## amorphous InGaZnO4 of low density (5.53 g/cm³), Zn atom (bonded to 4 O; 3.43 Å from the defect) at an O vacancy holding two H (charge 0; as two H on metals; the missing O was bonded to 1 In and 2 Ga; nearest metals Ga at 1.6 Å, In at 2.2 Å, Ga at 2.5 Å, Zn at 2.9 Å and Ga at 3.6 Å)
DFT (r2SCAN) results
remark: not checked against measurements; a learned potential made the glass; with the core hole its sign may differ
initial-state contribution to the Zn 1s binding energy shift from the average over Zn atoms in the defect-free film: 0.07 eV
initial-state zinc 1s core-electron binding energy minus that of the same atom without the defect: 0.06 eV